CaCuBi in P4/nmm, No. 129
functional: OFR2
formation enthalpy: -0.50 eV per atom

Cu$_{2}$Ge$_{2}$PBi$_{3}$ in C2, No. 5
functional: r2SCAN
formation enthalpy: 0.16 eV per atom

zeta-Mn$_{2}$N in Pbcn, No. 60
functional: HSE06
remark: doubtful: it relaxed to a cell whose proportions differ from the given one's by over 8%
formation enthalpy: -0.10 eV per atom

Pb$_{2}$GaNbO$_{6}$ in Fm-3m, No. 225
functional: PBEsol
formation enthalpy: -1.95 eV per atom

C13H9BrN2O2Se in P21/c
functional: r2SCAN+D3(BJ)-ATM
formation enthalpy: -0.08 eV per atom

Y$_{2}$Ru$_{3}$Ag in R-3m, No. 166
functional: BEEF-vdW
formation enthalpy: -0.19 eV per atom

InScN$_{2}$ in P3m1, No. 156
functional: N12
formation enthalpy: -0.62 eV per atom

Cu$_{5}$Al$_{6}$ in Immm, No. 71
functional: PET-OMat-S (machine-learned potential)
formation enthalpy: -0.16 eV per atom

InSiTe$_{3}$ in P-31m, No. 162
functional: r2SCAN+D3(BJ)
formation enthalpy: -0.30 eV per atom

cubic SrMoO$_{3}$ in Pm-3m, No. 221
functional: RPA@r2SCAN
formation enthalpy: -2.55 eV per atom
measured: formation enthalpy = -1280 kJ/mol

MgCdHgTe$_{3}$ in C222$_{1}$, No. 20
functional: WC
remark: doubtful: it includes the strain energy of another functional's geometry
formation enthalpy: -0.43 eV per atom

Ti$_{2}$Zn$_{3}$Rh$_{3}$ in R-3m, No. 166
functional: r2SCAN
formation enthalpy: -0.45 eV per atom

Ca3RuO6 in C2/m
functional: r2SCAN
formation enthalpy: -2.41 eV per atom

Fe$_{3}$As in P6$_{3}$/mmc, No. 194
functional: HSE06
formation enthalpy: -0.12 eV per atom

WTiTa$_{2}$O$_{8}$ in Cm, No. 8
functional: r2SCAN
formation enthalpy: -2.76 eV per atom

Co$_{2}$PtCu in Pmmm, No. 47
functional: r2SCAN
formation enthalpy: 0.00 eV per atom